First-principles data

At the r²SCAN level, YbPdIn2 in Cmcm, orthorhombic shows a bulk modulus of 75 GPa.

At the r²SCAN level, Th2N2Po in I4/mmm shows a mean Bader charge (Th) of 2.34 e, a mean Bader charge (N) of -1.74 e and a mean Bader charge (Po) of -1.21 e.